We ran rSCAN on Pb on the Mo site (Pb_Mo) in B2 MoW (Pm3̄m) (25% Pb doping) and found that its density of states within about 0.4 eV of the Fermi level is 0.840 states/eV per atom.

When a Cs₂VF₄(001) slab (I4/mmm) (7.3 Å thick layer) is calculated with vdW-DF2 (remark: not the ground state; doubtful: the k-mesh, or the interpolation on it, may be too coarse), the largest spin moment on one atom is 2.605 μB.

We ran DFT-r2SCAN on Cu on the Ni site (Cu_Ni) in Ti₂Ni₂Al (P4/mbm) (1 in every 12 substituted) and found that its density of states within about 0.4 eV of the Fermi level is 0.619 states/eV per atom.

When Mg₂Al₃GaO₈ (R3̄m) is calculated with RPA@r2SCAN, the formation energy is -3.12 eV per atom.

We ran MACE-MPA-0 (machine-learned potential) on a neutral Sn antisite on the Pb site (Sn_Pb) (next to 6 S) in Pb₄SnS₄Se (C2/m) (30 atoms per supercell, pure elements as reference) and found that its formation energy is 0.29 eV.

We ran DFT-PBEsol on a TaNb₃Ti₂C₆(100) slab (C2/m) (9.3 Å thick layer) and found that its density of states within about 0.2 eV of the Fermi level is 0.426 states/eV per atom.

When a Pt₅Cu₄(100) slab (I4/mmm) (16.1 Å thick layer) is calculated with DFT-HSE06, the density of states within about 0.2 eV of the Fermi level is 0.449 states/eV per atom.

We ran DFT-PBEsol on Ga on the In site (Ga_In) (site 3 of 3) in In₃N₂P (Cmc2₁) (1 in every 12 substituted) and found that its substitution energy is -0.45 eV.

When Ge substituting for Ga (site 4 of 7) in Ga7P3As4 (Imm2) (1 in 14) is calculated with mBEEF, the theoretical widest gap near the Fermi level is 0.984 eV and the theoretical gap between filled and empty levels is 0.000 eV.

When an atomically thin sheet of PdV₂Te₆ (C2/m) (layer count 1) is calculated with HSE06+D3(BJ), the work function is 5.32 eV.

When Sc6Al2O (Fm-3m) is calculated with DFT-HSE06, the density of states within about 0.2 eV of the Fermi level is 0.821 states/eV per atom.

When the (100) surface of monoclinic Lu2O3 (C2/m) (11.2 Å film) is calculated with DFT-r2SCAN, the ionization energy is 5.46 eV.

We ran r2SCAN+rVV10 on a neutral Co antisite on the Si site (Co_Si) in CoAlSi (P2₁/m) (cell size N_atoms = 36) (remark: doubtful: the average over energy may be far from the value at the Fermi level itself, and can even change the other way) and found that its density of states within about 0.4 eV of the Fermi level is 0.443 states/eV per atom.

When Cl on the S site (Cl_S) (site 1 of 3) in Hf₂S₃Se (P3m1) (1 in every 12 substituted) is calculated with r2SCAN+D3(BJ) (remark: doubtful), the theoretical widest gap near the Fermi level is 0.706 eV.

We ran PET-OMat-S (machine-learned potential) on Cl substituting for Se in PbSe2 (I4/mcm) (1 in 16) and found that its substitution energy is -0.46 eV.

When a BaNi₂SnSb(100) slab (P4/nmm) (6.8 Å thick layer) is calculated with r2SCAN+rVV10, the surface energy is 0.99 J/m².

When Pt3Ag2Cu2 (C2/m) is calculated with DFT-r2SCAN, the volume is 14.8 Å³ per atom.

We ran DFT (LDA) on a neutral vacancy on the Cu sublattice (V_Cu) in BaCu₂GeS₄ (P3₁21) (24 atoms per supercell, pure elements as reference) (remark: doubtful: it includes the strain energy of another functional's geometry) and found that its formation energy is 0.91 eV.

We ran DFT-PBEsol on a BeZn₂SeTe₂(112̄0) slab (P3m1) (8.2 Å thick layer) and found that its theoretical smallest direct gap is 2.017 eV.

We ran DFT-HSE06 on a neutral Hf antisite on the Ti site (Hf_Ti) (site 1 of 2) in HfTi₂SiO₈ (Cmm2) (cell size N_atoms = 48) and found that its theoretical widest gap near the Fermi level is 3.494 eV and its theoretical gap between filled and empty levels is 3.494 eV.

We ran DFT-r2SCAN on Co on the B site (Co_B) in cubic boron arsenide (1 in every 27 substituted) and found that its substitution energy is 1.94 eV.

We ran GW (G0W0 from r2SCAN) on Ga on the Al site (Ga_Al) in MgAl₂Se₄ (P4̄2m) (1 in every 8 substituted) and found that its theoretical widest gap near the Fermi level is 3.438 eV and its theoretical gap between filled and empty levels is 3.438 eV.

When an atomically thin sheet of Hf₂Ti₂VSe₁₀ (C2/m) (layer count 1) is calculated with HSE06+D3(BJ) (remark: doubtful: this k-mesh is coarse for a metal), the work function is 6.10 eV.

We ran r2SCAN+D3(BJ)-ATM on a V₂Al₃(001) slab (P4₁32) (11.6 Å thick layer) and found that its density of states within about 0.2 eV of the Fermi level is 0.691 states/eV per atom.